Computed values

| Formula | Case | Method | Remark | Oxygen K-edge photoabsorption onset (defined by σ reaching 0.25 Mb) [eV] | Normalized first moment of the O K-edge XAS spectrum over 528–548 eV [eV] | O K-edge XANES peak energy (peak 1 of 2) [eV] | O K-edge absorption peak energy (2nd of 2 peaks) [eV] |
|---|---|---|---|---|---|---|---|
| amorphous InGaZnO4 | O atom (neighbours Ga at 1.80 Å (which has 4 O), Zn at 1.92 Å (4 O), Zn at 1.98 Å (5 O)), defect-free, quenched sample 8, 1 eV broadening, energy scale calibrated to ZnO's measured peak | r2SCAN with a full core hole | such values missed their lab check; a learned potential made the glass | 532.00 | 538.90 | 534.3 | 542.0 |